First-principles data

Compound; Space group; System; Functional; Remark; Formation energy [eV]
In12GaSn3; P4/mmm; neutral Sn vacancy (site 2 of 2), 32-atom cell, from the pure elements; r2SCAN meta-GGA; -; -0.11
PbCdSn2Se4; Pmmm; neutral Sn vacancy, 32-atom cell, from the pure elements; r2SCAN meta-GGA; doubtful; 0.58
NaZr₂AsTe₂; R3̄m; neutral sodium antisite on the tellurium site, relative to the pure elements, supercell of 24 atoms; GGA-PBEsol; -; 2.72
MgCd₃Zn₂O₆; Cm; neutral oxygen vacancy (site 6 of 6), relative to the pure elements, supercell of 24 atoms; r2SCAN meta-GGA; -; 3.31
Ba₂Pd₃As₃; Immm; neutral arsenic vacancy (3-fold site), relative to the pure elements, supercell of 32 atoms; PET-MAD-S 1.6 (machine-learned potential); -; 1.97
Ag₅ZnIn; P4/mmm; neutral indium interstitial, relative to the pure elements, supercell of 28 atoms; DFT-LDA; doubtful: it includes the strain energy of another functional's geometry; -1.87
H-type La2Si2O7; P-1; neutral La vacancy (site 1 of 4), 44-atom cell, from the pure elements; r2SCAN meta-GGA; -; 15.89
Ca2Rh3CuSb4; P-4m2; neutral Sb vacancy (site 2 of 3), 30-atom cell, from the pure elements; rev-vdW-DF2; doubtful: it includes the strain energy of another functional's geometry; 1.09
Ta₆Nb₂CN₃; P2/m; neutral tantalum vacancy (site 1 of 3), relative to the pure elements, supercell of 24 atoms; r2SCAN meta-GGA; -; 4.14
MgZr3C2; P63/mmc; neutral Mg-on-Zr antisite (6-fold site), 36-atom cell, from the pure elements; r2SCAN+D3(BJ)-ATM; -; 3.44
Hf5ZrC3N3; Amm2; neutral Zr-on-Hf antisite (next to 4 C and 2 N), 24-atom cell, from the pure elements; r2SCAN+SOC; doubtful: it includes the strain energy of another functional's geometry; 0.09
CoAl₅; I4/mcm; neutral aluminum antisite on the cobalt site, supercell of 24 atoms, under cobalt-rich conditions; GGA-PBEsol; -; 3.26